Calculated properties

crystal; symmetry; case; functional; remark; result
triclinic Cd(C4H3N2Cl)2(SCN)2; P-1; electrons in the conduction band; r2SCAN + spin-orbit coupling; -; "Seebeck coefficient at 600 K (doping 1e+18 per cm³) -714 μV/K; Seebeck coefficient at 600 K (doping 1e+19 per cm³) -515 μV/K; Seebeck coefficient at 600 K (doping 1e+20 per cm³) -318 μV/K; Seebeck coefficient at 600 K (doping 1e+21 per cm³) -129 μV/K"
tetragonal Hf2 Pt4 Sb4 Zr1; I-42m; hole carriers; HSE06 + spin-orbit coupling; -; "Seebeck coefficient at 600 K (doping 1e+18 per cm³) 630 μV/K; Seebeck coefficient at 600 K (doping 1e+19 per cm³) 433 μV/K; Seebeck coefficient at 600 K (doping 1e+20 per cm³) 247 μV/K; Seebeck coefficient at 600 K (doping 1e+21 per cm³) 96 μV/K"
α-AlF3; R-3c; hole carriers; HSE06 + spin-orbit coupling; The holes are so heavy that they may hop rather than move in bands, which the calculation assumes; "Seebeck coefficient at 600 K (doping 1e+18 per cm³) 888 μV/K; Seebeck coefficient at 600 K (doping 1e+19 per cm³) 690 μV/K; Seebeck coefficient at 600 K (doping 1e+20 per cm³) 492 μV/K; Seebeck coefficient at 600 K (doping 1e+21 per cm³) 295 μV/K"
HgCdSe2; Cm; electrons; r2SCAN + spin-orbit coupling; The undoped crystal's own electrons and holes change the coefficient by 10 μV/K or more up to 10¹⁸ per cm³ at 600 K and up to 10¹⁹ at 900 K, and the second set's often at heavier doping and lower temperature too. Those values hang on the gap, and on giving electrons and holes the same relaxation time. r2SCAN usually makes a gap too narrow. HSE06 gives these bands a gap of 0.54 eV; "Seebeck coefficient at 600 K (doping 1e+18 per cm³) -107 μV/K; Seebeck coefficient at 600 K (doping 1e+19 per cm³) -79 μV/K"
Sb2SiTe4; R-3m; holes; r2SCAN + spin-orbit coupling; The undoped crystal's own electrons and holes change the coefficient by 10 μV/K or more up to 10¹⁸ per cm³ at 300 K, up to 10¹⁹ at 600 K and up to 10²⁰ at 900 K, and the second set's often at heavier doping and lower temperature too. Those values hang on the gap, and on giving electrons and holes the same relaxation time. r2SCAN usually makes a gap too narrow. HSE06 gives these bands a gap of 0.13 eV; "Seebeck coefficient at 600 K (doping 1e+18 per cm³) 80 μV/K; Seebeck coefficient at 600 K (doping 1e+19 per cm³) 148 μV/K; Seebeck coefficient at 600 K (doping 1e+20 per cm³) 195 μV/K; Seebeck coefficient at 600 K (doping 1e+21 per cm³) 67 μV/K"
orthorhombic Ge1 Sb2 Te4; Pbam; electrons in the conduction band; HSE06 + spin-orbit coupling; -; "Seebeck coefficient at 600 K (doping 1e+18 per cm³) -150 μV/K; Seebeck coefficient at 600 K (doping 1e+19 per cm³) -318 μV/K; Seebeck coefficient at 600 K (doping 1e+20 per cm³) -170 μV/K; Seebeck coefficient at 600 K (doping 1e+21 per cm³) -68 μV/K"
Tl2Hg2PdCl8; C2/m; electrons; r2SCAN + spin-orbit coupling; -; "Seebeck coefficient at 600 K (doping 1e+18 per cm³) -730 μV/K; Seebeck coefficient at 600 K (doping 1e+19 per cm³) -532 μV/K; Seebeck coefficient at 600 K (doping 1e+20 per cm³) -332 μV/K; Seebeck coefficient at 600 K (doping 1e+21 per cm³) -122 μV/K"
rhombohedral F3 In1; R-3c; hole carriers; r2SCAN + spin-orbit coupling; The holes are so heavy that they may hop rather than move in bands, which the calculation assumes; "Seebeck coefficient at 600 K (doping 1e+18 per cm³) 899 μV/K; Seebeck coefficient at 600 K (doping 1e+19 per cm³) 700 μV/K; Seebeck coefficient at 600 K (doping 1e+20 per cm³) 502 μV/K; Seebeck coefficient at 600 K (doping 1e+21 per cm³) 306 μV/K"